Calculated properties

Cd2GeAs4 [Pnma] / r²SCAN / c-axis hole mass m_h,c 0.34 m₀ / hole effective mass along the b axis 0.46 m₀ / hole effective mass along the a axis 1.1 m₀
Sr2AlVO5 [Ima2] / HSE / computed smallest direct band-gap energy E_g,dir 2.60 eV